Calculated properties

Calculations on Sr5Cr2N6 (space group C2/c) with r2SCAN meta-GGA yield a largest atomic moment of 0.92 μB, a magnetisation of 0.00 T and a lead of parallel spins over the best other order of -72 meV per magnetic atom.
Calculations on orthorhombic MgZn2Cl6 (space group Pmmn) with r2SCAN+rVV10 yield a net magnetic moment of 0.0 μB/atom.
Calculations on K3Cu3W2S7 (space group P21) (temperature: 300) with a constant relaxation time in r2SCAN with spin-orbit coupling yield a Seebeck coefficient without doping at 300 K of -58 μV/K.
Calculations on orthorhombic K2ZnO2 (space group Ibam) with HSE06 hybrid DFT yield a calculated band gap of 3.6 eV.
With r2SCAN+rVV10, we obtain for hexagonal NaMg2Zr3 (space group P-6m2) a volume of 24 Å³/atom.
Calculations on orthorhombic TbFeAl2 (space group Cmcm) with r2SCAN meta-GGA yield a volume of 18 Å³/atom.
With r2SCAN+rVV10, we obtain for HgBe2Te3 (space group Cc) a volume of 26 Å³/atom.
Calculations on orthorhombic CoNi3Sb4 (space group Pmma) with r2SCAN meta-GGA yield a formation energy of -0.2 eV/atom.
Calculations on tetragonal PtCu2Zn (space group P4/mmm) with r2SCAN+rVV10 yield a net magnetic moment of 0.0 μB/atom.
With r2SCAN+rVV10, we obtain for monoclinic GaAlTe3(010) surface (space group Cc) a surface energy of 0.4 J/m2.
Calculations on the (111) surface of B2 MgTl (space group Pm-3m) with r2SCAN meta-GGA yield a surface energy of 0.5 J/m2.
With r2SCAN meta-GGA, we obtain for hexagonal NaAu5 (space group P6/mmm) a bulk modulus of 101 GPa.
Calculations on Al2Si4O10(O2) (space group P-1) with r2SCAN+rVV10 yield an exfoliation energy of 15.7 meV/Å².
Calculations on orthorhombic Zr4Mn5Ni3 (space group Amm2) with r2SCAN meta-GGA yield a calculated band gap of 0.0 eV.
With r2SCAN+rVV10, we obtain for Mg3ZnN (space group Pm-3m) a bulk modulus of 80 GPa.
With r2SCAN meta-GGA, we obtain for Sc7Hg4B12 (space group P-3m1) a net magnetic moment of 0.0 μB/atom.
Calculations on triclinic Ba32Ga12O(301) surface (space group P1) with RPBE (remark: relaxed again to a volume 13% larger than its try's) yield an adsorption energy of N by RPBE of -1.23 eV.
Calculations on LaTaO4 (space group I41/amd) with HSE06 hybrid DFT yield a calculated least direct gap of 6.15 eV and a calculated band gap with spin-orbit coupling of 6.07 eV.
With r2SCAN meta-GGA, we obtain for tetragonal Sr3P2O (space group P4/mbm) a shear modulus of 39 GPa and a Young's modulus of 96 GPa.
Calculations on rhombohedral Sc16Hf15WN32 (space group R-3m) with r2SCAN meta-GGA yield a volume of 11 Å³/atom.
Calculations on grossite monocalcium dialuminate with r2SCAN meta-GGA (remark: with most of the surface rearranged) yield an elongation of the equilibrium shape of 1.17, a flatness of the equilibrium shape of 1.49, a share of the equilibrium shape on its main form of face of 29 %, a mean surface energy of the equilibrium shape of 1.31 J/m², a formation energy of a 5 nm particle of -3.181 eV per atom and a sphericity of the equilibrium shape of 0.90.
With the study of a defect in HSE06 (with r2SCAN's lattice and size correction), we obtain for Sn replacing In (Sn_In) in monoclinic In4P3N9 (space group P2_1) a Sn's donor level below the conduction-band bottom, by HSE06 of 0.93 eV, a defect's acceptor level by HSE06, above the valence-band top of 1.64 eV and a defect's deepest level by HSE06, from the nearer band edge of 0.93 eV.
With r2SCAN meta-GGA, we obtain for tetragonal ZnPdO2(100) surface (space group P4_2/mmc) a surface energy of 1.3 J/m2.
With HSE06 hybrid DFT, we obtain for monoclinic MnGaO3 (space group C2/m) a calculated band gap of 2.8 eV.